CdI2-type SiS2, at 2 GPa by rev-vdW-DF2 => reciprocal of the direction-averaged inverse hole effective mass 0.537 m0